## wet-etch cleavage of the Si-C bond of SiF$_{3}$-C$_{6}$H$_{5}$ by F⁻ in water (cluster stand-in for an as-deposited or plasma-exposed low-k film), 3 extra explicit H2O, [etchant] = 1 M, associative alternative to the lowest pathway found
PBE0-D3(BJ)/SMD//B3LYP-D4 results
remark: this method missed its lab check; rough, as a constrained structure stands in for a saddle
Δ‡G at 25 °C (greatest increase from the reactants or any preceding local minimum): 116.1 kJ/mol

## the aqueous cleavage of the Si-O bond of Si(OH)3-OH by F⁻, 6 further explicit waters, etchant at 1 mol/L, associative path
PBE0-D3(BJ)/SMD//B3LYP-D4 results
remark: this method missed its lab check
Δ‡G at 25 °C (greatest increase from the reactants or any preceding local minimum): 67.1 kJ/mol
log10 of the pseudo-first-order Eyring rate constant per bond in s⁻¹ at 25 °C and 1 mol/L etchant: 1.0

## aqueous Cd–Te oxidation reaction between H$_{2}$O$_{2}$ and the Cd(OH)(H$_{2}$O)$_{2}$–TeH molecular cluster model of CdTe, extra explicit H2O: 3, etchant: 1 mol/L, reaction type: multistep oxidation
PBE0-D3(BJ)/SMD//B3LYP-D4 results
remark: this method missed its lab check; B3LYP-D4 and ωB97M-V disagree, so the saddle may be misplaced; the metal has fewer neighbors than in many solids, so may react far more easily than its film; the metal may hold too few waters; ωB97M-V's barriers on metals are below measured ones
ΔG‡ at 25 °C (maximum rise in G from the reactants or any prior on- or off-path minimum): 80.7 kJ/mol
log10 of the pseudo-first-order Eyring rate constant per bond in s⁻¹ at 25 °C and 1 mol/L etchant: -1.3

## the aqueous cleavage of the W-O bond of WO2(OH)-OWO2OH (a cluster model of WO3) by OH⁻, 1 further explicit water, etchant at 1 mol/L, hydrolysis
LC-ωPBE-D3(BJ)/SMD//B3LYP-D4 results
remark: this method missed its lab check; the metal has fewer neighbors than in many solids, so may react far more easily than its film; the metal may hold too few waters; with so few waters the barrier may be far off; ωB97M-V's barriers on metals are below measured ones; forms with a further bridge, which can be much lower, were left out
Δ‡G at 25 °C (greatest increase from the reactants or any preceding local minimum): 29.4 kJ/mol
log10 of the pseudo-first-order Eyring rate constant per bond in s⁻¹ at 25 °C and 1 mol/L etchant: 7.6